Simulation summary

| crystal | symmetry | case | theory | remark | result |
|---|---|---|---|---|---|
| Cs4Sb2O5 | Cm | - | PBEsol | doubtful | electron band mass 1.21 m₀ |
| PtNi2Si3(11-20) surface | R3m, rhombohedral | thickness t = 5.6 Å | PBEsol | - | near-Fermi-level density of states (DOS, window half-width ≈ 0.2 eV) 0.431 states/eV per atom |
| Mo2CoAl9 | P1, triclinic | - | r²SCAN+rVV10 | - | near-Fermi-level density of states (DOS, window half-width ≈ 0.4 eV) 0.466 states/eV per atom |
| HfMnIr2Co2Al2 | P-4m2, tetragonal | point defect Co_Hf^{0}, 32-atom supercell | N12 | - | near-Fermi-level density of states (DOS, window half-width ≈ 0.4 eV) 0.461 states/eV per atom; spin polarization around the Fermi energy 26.82 %; total magnetic moment per cell 21.86 μ_B; maximum atom-resolved spin moment 3.101 μ_B |